DFT results

The reaction BuPO3H2 → O2P(OH)Bu* + H* (by O-H scission; BuPO3H2 = butylphosphonic acid) on hydroxylated m-ZrO2(-111) with 4.5 × 10¹⁴ bridging OH/cm² (supercell area of 1.33 nm²) was studied in HSE06-D3(BJ)//r2SCAN+rVV10 (remark: r2SCAN+rVV10 missed its lab check on barriers; a lower path may exist; includes a rearrangement of the surface), where its activation energy from the adsorbed state equals 0.00 eV.
Mo on Hf's site in HfO2 [Pca21] (with the pure elements as reservoirs) was studied in HSE06 hybrid DFT (remark: a hybrid suits this metal reservoir poorly; not checked against measurements), where its defect formation energy ΔH_D,q (q = -2, E_F = E_V) equals 15.02 eV, its defect formation energy ΔH_D,q (q = -3, E_F = E_V) equals 20.46 eV and its defect formation energy ΔH_D,q (q = -4, E_F = E_V) equals 26.01 eV.
The band of the bend of SiH bonded to three Si (8 modes per cell) at the reacting site after the step Si-H* + Hf(NEtMe)4 → Si-Hf(NEtMe)3* + HNEtMe on hydrogen-terminated silicon (111) with one hydrogen atom on every surface atom (simulation cell of 1.2 nm²) was studied in r2SCAN+rVV10 (remark: the product may have lower forms), where its harmonic band position averaged over modes with intensities as weights equals 626 cm⁻¹ and its harmonic frequency of the deuterated isotopologue (D replacing H) equals 467 cm⁻¹.
Within PBEsol on rescaled r2SCAN geometries, a substrate-free layer, 0.53 nm thick, parallel to the (001) plane of orthorhombic titanium disilicide [#63] (3 ML thick) is found to have an electronic density of states at the Fermi energy, N(E_F) of 0.495 states/(eV atom).
the aqueous cleavage of the Si-N bond of Si(OH)3-NH2 (a cluster model of silicon nitride) by water (3 further explicit waters, in pure water, an alternative to the lowest path found, associative path) was studied in DLPNO-CCSD(T)/CBS//B3LYP-D4 plus ωB97M-V/SMD solvation (remark: this method missed its lab check; ωB97M-V's Si-N barriers are far below those from measured etch rates), where its Gibbs free energy of activation ΔG‡ at 25 °C for the greatest climb from the reactants or any previously reached minimum equals 66.2 kJ mol⁻¹.
Within r2SCAN meta-GGA, a Ga atom (neighbours O at 1.86, 1.93, 1.93 and 1.99 Å; nearest metal Ga at 2.90 Å; 1.85 Å from the defect) at an O vacancy (charge +1; the missing O was bonded to 3 Ga; nearest metals Ga at 1.8 Å, Ga at 1.8 Å, Ga at 2.8 Å, Ga at 3.1 Å and Ga at 3.6 Å) in non-crystalline Ga2O3 (remark: not checked against measurements; a learned potential made the glass; this method's Ga and In couplings were 30 to 70% too small in two measured radicals; the isotropic part lacks core polarization; this form is never the stable one in HSE06) is found to have an A_iso(⁶⁹Ga) of 854 MHz, a ⁶⁹Ga hyperfine tensor principal component with the smallest absolute value of 821 MHz, an intermediate-magnitude principal value of the ⁶⁹Ga hyperfine tensor of 823 MHz and a principal ⁶⁹Ga HFCC (largest in magnitude) of 918 MHz.
Zr(NMe2)4 adsorbed on bare Si0.5Ge0.5(100), with buckled dimers (p(2×2)) (adsorbed without dissociation, 0.82/nm²) was studied in ωB97M-V//r2SCAN+rVV10 (remark: the same calculation in r2SCAN+rVV10 missed its lab check; one random arrangement of the alloy), where its adsorption energy (negative if bound) equals -4.63 eV.
PO* → O* + P* on Ir(111) was studied in rev-vdW-DF2, where its O-P separation at the saddle point for the dissociating bond equals 2.08 angstrom, its ν_imag of the transition state (magnitude, slab frozen) equals 241 cm⁻¹, its q_Bader(ads) at the TS equals -0.33 e and its change in forward activation energy on including zero-point energy equals -0.05 eV.
the second transition state in the aqueous cleavage of the Ge-Ge bond of GeH2(GeH3)-GeH3 (a cluster model of germanium) by OH⁻ (3 further explicit waters, etchant at 1 mol/L, direct path with no adduct; at this point: H transfer) was studied in ωB97M-V/SMD//B3LYP-D4, where its partial charge on the central Ge from IAO population analysis equals 0.67 e and its IAO charge on the leaving Ge equals -0.04 e.
Within RPBE + dilute-defect thermodynamics with r2SCAN vibrations, the Mo self-interstitial in cubic Mo3Al [#223] (lowest-energy non-dumbbell interstitial found, in an open site) (remark: not checked against measurements) is found to have a log10 of the equilibrium defect concentration per lattice site at 400 °C in the stoichiometric crystal of -47.7, a log10 c_eq (per lattice site) at 400 °C, Al-rich by 0.2 at.% of -49.2 and a log10 c_eq (per lattice site) at 400 °C, Mo-rich by 0.2 at.% of -46.3.
A P-for-N substitution in α-gallium(III) nitride (charge +1, spin 1/2, about C1 symmetry, nucleus: N with 4 Ga at 1.92 to 1.97 Å, 3.22 Å from the atom with the most spin) was studied in HSE06 hybrid DFT, where its ¹⁴N Fermi contact hyperfine constant equals 6.32 MHz, its ¹⁴N dipolar HFCC A_dip (A∥ = A_iso + 2A_dip) equals 5.44 MHz, its ¹⁴N nuclear quadrupole coupling constant equals -0.50 MHz, its EFG asymmetry parameter η equals 0.64, its ∫(ρ↑ − ρ↓) dV over the atom's Voronoi cell equals 0.101 electrons and its integrated s spin density inside the atomic PAW sphere equals 0.004 electrons.
Within r2SCAN meta-GGA, an O atom (bonded to 1 In, 1 Ga and 1 Zn; 3.08 Å from the defect) at an O vacancy holding two H (charge 0; as two H on metals; the missing O was bonded to 2 In, 1 Ga and 1 Zn; nearest metals Ga at 2.1 Å, In at 2.2 Å, Zn at 2.3 Å, In at 2.5 Å and Zn at 3.2 Å) in amorphous InGaZnO4 (remark: not checked against measurements; a learned potential made the glass; with the core hole its sign may differ) is found to have an O 1s binding energy shift without final-state effects, relative to the O average in the defect-free film of -0.28 eV and an initial-state O 1s core-level binding energy shift relative to the same atom in the defect-free structure of 0.04 eV.
Within r2SCAN meta-GGA, a Ga atom (bonded to 5 O and 1 H; to 5 O without the defect; 1.76 Å from the defect) at an O vacancy holding one H (charge +1; as H on metal; the missing O was bonded to 2 In and 2 Ga; nearest metals Ga at 1.8 Å, Ga at 2.2 Å, In at 2.3 Å, In at 2.7 Å and Ga at 3.5 Å) in a-InGaO (In:Ga = 1:2) (remark: such values missed their lab check; a learned potential made the glass; includes a lasting rearrangement of the glass; the sign means little, as η is near 1) is found to have a ⁷¹Ga NMR quadrupolar coupling parameter C_Q of 14.4 MHz and an EFG asymmetry parameter η of 0.97.
The reaction [S]* + Mo(NMe2)4 → NMe2* + [S]Mo(NMe2)3* (Mo(NMe2)4 = tetrakis(dimethylamido)molybdenum) at a full inhibitor layer of butanethiol (bound by BuSH → C4H9* + S* + ½ H2; 2.7 per nm²) on clean (110) facet of W (supercell area of 1.48 nm²) was studied in optB88-vdW//r2SCAN+rVV10 (remark: not checked against measurements; the top may be a constrained point on the way into the layer), where its ΔE_TS (vs. separated reactants) equals -0.42 eV.
Within rev-vdW-DF2, the splitting of surface-bound SiH2OC(CH3)(CHC(CH3)(O)) into surface-bound acac and SiH2 fragments on the RuSi(110) slab (structure type CsCl) terminated by Ru and Si (acac: acetylacetonate) (remark: not checked against measurements) is found to have a reaction energy for separately adsorbed reactants and products of 0.67 eV.
The initial uptake of (cyclopentadienyl)tris(dimethylamido)hafnium after the inhibitor diethyl sulfide (100 Pa; a layer with a one-molecule gap in each cell wherever it stays) on bare Ru(0001) versus amorphous HfO2 with 6.7 OH per nm² (precursor at 10 Pa) was studied in transition-state theory on rev-vdW-DF2//r2SCAN+rVV10 (no better than guessing on published processes) (remark: this method missed its lab check on sticking probabilities; first steps on ideal surfaces, not a film's selectivity; one patch of a glass that a learned potential made; this approach missed its lab check on selectivity; uptake on Ru(0001) is rough), where its log10(R_Ru(0001)/R_HfO2) for uptake at 150 °C equals -0.8, its log10(R_Ru(0001)/R_HfO2) for uptake at 250 °C equals -2.7 and its log10(R_Ru(0001)/R_HfO2) for uptake at 350 °C equals -3.7.
Within ωB97M-V/SMD//B3LYP-D4, borosilicate glass B-O scission by H2PO4⁻ (aqueous, cluster model B(OH)2-OSi(OH)3) (3 extra explicit H2O, [etchant] = 1 M, associative pathway) (remark: this method missed its lab check; the change with temperature is unreliable) is found to have a Gibbs free energy of activation ΔG‡ at 80 °C for the greatest climb from the reactants or any previously reached minimum of 45.3 kJ mol⁻¹, a log10(k_Eyring/s⁻¹) per bond at 80 °C with 1 mol/L etchant of 6.2, a Gibbs free energy of activation ΔG‡ at 160 °C for the greatest climb from the reactants or any previously reached minimum of 62.9 kJ mol⁻¹ and a log10(k_Eyring/s⁻¹) per bond at 160 °C with 1 mol/L etchant of 5.4.
Within rev-vdW-DF2, the bond-breaking step Si2H6* → SiH3SiH2* + hydrogen adatom on molybdenum (110) with a preadsorbed N(CH3)2 density of 4.5 nm⁻² (A = 1.12 nm²) (remark: this method missed its lab check on clean surfaces' barriers; the layer rearranges into a higher form than its reference, and a lower one may exist; an adsorbed state may be short-lived; the saddle is mainly another motion than the bond's breaking) is found to have a reverse activation energy relative to the separately adsorbed products of 2.73 eV.
the reaction Ti(CH3CH(CH3)O)4* + H* → Ti(CH3CH(CH3)O)3* + CH3CH(CH3)OH* on Al-terminated Al3Ti(110) was studied in harmonic transition-state theory on RPBE//rev-vdW-DF2 (remark: the saddle is only one stage's, and another may be higher; DFT didn't follow the whole path), where its log10 of the forward rate constant in s⁻¹ at 200 °C, per site at unit coverages equals -3.3, its log10 of the forward rate constant in s⁻¹ at 300 °C, per site at unit coverages equals -0.3, its log10 of the forward rate constant in s⁻¹ at 400 °C, per site at unit coverages equals 1.9 and its log10 of the reverse rate constant in s⁻¹ at 300 °C, per site at unit coverages equals -2.2.
an isolated Ni⁰–Tl⁰ atom pair (lowest electronic state found, unrestricted calculation) was studied in scalar-relativistic r2SCAN, where its net number of unpaired spins at a separation of 0.35 Å equals 3, its net number of unpaired spins at a separation of 0.4 Å equals 3, its net number of unpaired spins at a separation of 0.45 Å equals 1, its net number of unpaired spins at a separation of 0.5 Å equals 1, its net number of unpaired spins at a separation of 0.6 Å equals 1 and its net number of unpaired spins at a separation of 0.7 Å equals 1.
Within transition-state theory on r2SCAN+rVV10, the reaction O-H* + Ru(EtCp)2 → O-Ru(EtCp)* + EtCpH (Ru(EtCp)2 = bis(ethylcyclopentadienyl)ruthenium) at a full inhibitor layer of acetic acid (bound by AcOH + OH* → C2H3O2* + H2O; 3.4 per nm²) on a-SiO2 slab with 4.1 surface OH per nm² (lateral cell area 1.45 nm², under 10 Pa of gas) (remark: not checked against measurements; one patch of a glass that a learned potential made; the slab has a lower form; with estimated vibrations) is found to have an Arrhenius activation energy at 250 °C, relative to the adsorbed state of 2.83 eV, a log10 of the pre-exponential factor for the reaction from the adsorbed state in s⁻¹ at 250 °C of 11.1, a log k (base 10, k in s⁻¹) for the surface reaction from the adsorbed state at 250 °C of -16.2, a lg(k_rev/s⁻¹), T = 250 °C of 7.4 and a log10 of the reaction probability at 250 °C of -27.7.
gaseous TiCp2Me2 (name: bis(cyclopentadienyl)dimethyltitanium) was studied in ωB97X-D3(BJ), where its Hirshfeld atomic charge of Ti equals 0.34 e, its q_Hirshfeld per Cp ligand equals 0.02 e and its net charge on each methyl ligand from Hirshfeld population analysis equals -0.19 e.
The reaction O-H* + O-Ti(NMe2)3* → (O)2Ti(NMe2)2* + HNMe2 (later ligand exchange; following O-H* + Ti(NMe2)4 → O-Ti(NMe2)3* + HNMe2; the grafted Ti is bonded to one O of the surface) on hydroxylated anatase TiO2(001), with 4.7 terminal OH per nm² (1.28 nm² cell) was studied in HSE06-D3(BJ)//r2SCAN+rVV10 (remark: not checked against measurements), where its reaction energy to infinitely separated products (best site among those sampled) equals 0.09 eV.
the gas-phase reaction Si(CH3)3(OCH(CH2N(CH3)2)(CH3)) → Si(CH3)3(OC(CH2)(CH3)) + HN(CH3)2 was studied in optB88-vdW//PBE0-D3(BJ) (remark: not checked against measurements), where its enthalpy of reaction at 298 K equals 56.7 kJ mol⁻¹.
an O vacancy near the interface of amorphous SiO2 on amorphous InGaZnO4 (model 2) (1.7 Å into the amorphous SiO2 from interface 1) was studied in r2SCAN meta-GGA (remark: one site in one model; includes a wider rearrangement of the stack; the same calculation in HSE06 missed its lab check), where its E_t − E_v (+2/0), a-InGaZnO4 equals 1.39 eV.
Within RPBE//rev-vdW-DF2, N/Ti-terminated TiN(100) with an adlayer of O atoms (A = 1.07 nm²) (remark: not checked against measurements) is found to have an integral formation energy per adsorbate at 0.9 nm⁻², referred to gaseous O2 of -2.93 eV, an integral formation energy per adsorbate at 3.7 nm⁻², referred to gaseous O2 of -2.66 eV and an integral formation energy per adsorbate at 5.6 nm⁻², referred to gaseous O2 of -2.41 eV.
The reaction C6H6N* + H2O → aniline + OH* at a full inhibitor layer of aniline (bound by aniline + OH* → C6H6N* + H2O; 2.7 per nm²) on a-MoO3 with 4.1 OH/nm² (Mo native oxide model) (lateral cell area 1.46 nm², under 10 Pa of gas) was studied in transition-state theory on HSE06-D3(BJ)//r2SCAN+rVV10 (remark: r2SCAN+rVV10 missed its lab check on layers' densities and losses; from a constrained structure, not a true saddle; one patch of a glass that a learned potential made; with estimated vibrations), where its log10 of the net rate per site in s⁻¹ at 150 °C, ignoring competing reactions equals -4.1, its log10 of the net rate per site in s⁻¹ at 250 °C, ignoring competing reactions equals -2.7, its log10 of the net rate per site in s⁻¹ at 350 °C, ignoring competing reactions equals -1.7 and its log10 of the net rate per site in s⁻¹ at 450 °C, ignoring competing reactions equals -1.0.
The reaction Si-CH3 + HCl → Si-Cl + CH4 of one molecule with one Si-CH3 bond in amorphous carbon-doped silicon oxide (SiCOH) with a methyl/Si molar ratio of one third (represented by Si30C10O55H30) (minimum from a search over such bonds) was studied in rev-vdW-DF2 on r2SCAN+rVV10 geometries (remark: the same calculation in r2SCAN+rVV10 missed its lab check on reaction energies; the glass is a bond-switching model), where its ΔE_rxn (vs. free molecule + empty glass, by-product removed to the gas phase, negative = favourable) equals -0.95 eV.
aqueous-phase [Ta(C2H4O2)(OH)3(H2O)] (distorted octahedral, singlet, ligand bound by 2 alcohol O; ligand, in any protonation state: ethylene glycol) was studied in B3LYP-D4/C-PCM with no outer waters, where its maximum harmonic vibrational wavenumber equals 3833 cm⁻¹.
Within rev-vdW-DF2, the elementary step AlBrI3* + * → AlI3* + Br* on Al3Ta(110) with Al termination (remark: this method missed its lab check; a bond is so stretched that an adsorbate may be little more than its pieces) is found to have an E_a from the adsorbed reactant of 0.06 eV.
the reaction 4/3 AlH3(N(CH3)3)(g) + 1/2 [RuCl4]2(g) → Ru(s) + 4/3 AlCl3(g) + 4/3 N(CH3)3(g) + 2 H2(g) was studied in ωB97M(2) with measured sublimation enthalpies (remark: the same calculation in ωB97M-V missed its lab check), where its heat of reaction at 298 K (ΔH) equals -6.03 eV.
A F-for-P substitution in B3 aluminium phosphide (1×10²⁰ cm⁻³ defects in the +2 charge state, F displaced from the lattice site on relaxation, without phonon–carrier scattering) was studied in HSE06 (partly with r2SCAN force constants) + T-matrix and Boltzmann transport (remark: the same calculation in r2SCAN missed its lab check on dopants that give free carriers; the defect's scattering is probably a little low), where its relative reduction in κ_ph (300 K) equals 61 % and its 1/κ_defective − 1/κ_pristine at 300 K equals 15 m K/kW.